1. (001)-oriented Ca<sub>3</sub>CrN<sub>3</sub> surface (Cmcm), slab thickness = 10.0 Å: r2SCAN+rVV10 valence band maximum below the vacuum level 3.27 eV
2. (110)-oriented RaTe surface (Fm-3m), slab thickness = 12.6 Å: N12-SX electron affinity (EA) 1.91 eV
3. (010)-oriented Hf<sub>2</sub>MoPtSi<sub>2</sub> surface (Pmc2<sub>1</sub>), slab thickness = 15.4 Å: SCAN+rVV10 (remark: doubtful: it includes the strain energy of another functional's geometry) E<sub>surf</sub> 2.63 J/m2
4. Mg<sub>3</sub>Zn<sub>3</sub>S<sub>5</sub>Se (Cm): r2SCAN calculated band gap 3.15 eV
5. (010)-oriented In<sub>2</sub>Al<sub>2</sub>PSb<sub>3</sub> surface (Cm), slab thickness = 10.9 Å: HSE06 electron affinity (EA) 4.00 eV
6. Hf<sub>2</sub>N<sub>2</sub>Se (P6<sub>3</sub>/mmc): HSE06 a-axis length 3.615 Å, lattice constant c 13.17 Å, theoretical density 10.34 g/cc, nearest-neighbor distance averaged over all atoms 2.282 Å, shortest interatomic distance 2.129 Å
7. PbClBr (Pnma), In substituting for Pb, 1 in 8: r2SCAN cell spin magnetic moment 1 Bohr magnetons, maximum site-projected spin moment 0.379 Bohr magnetons
8. Nb<sub>3</sub>MoCo<sub>8</sub> (P3m1): HSE06 D(E) averaged from about 0.4 eV below to about 0.4 eV above E<sub>F</sub> 0.492 states/eV per atom, spin polarisation of the electronic states near the Fermi level -5.81 %, maximum site-projected spin moment 2.220 Bohr magnetons
9. Pt<sub>7</sub>Pd<sub>2</sub> (P-31m): PET-OMat-S (machine-learned potential) lowest zone-center optical phonon frequency (negative if imaginary) 62.57 cm^-1
10. (010)-oriented CdHg<sub>2</sub>S<sub>2</sub>Se surface (Cmc2<sub>1</sub>), slab thickness = 3.6 Å: r2SCAN calculated band gap 1.48 eV
11. Sb<sub>4</sub>SiSe<sub>8</sub> (F-43m): PBEsol+D3 atomic volume 27.5 Å3/atom
12. HfSe2 (R-3m), sheet, 1 layer: HSE06+BSE E<sub>b</sub>^exc of the direct-exciton ground state 0.513 eV, lowest dipole-allowed exciton energy 1.652 eV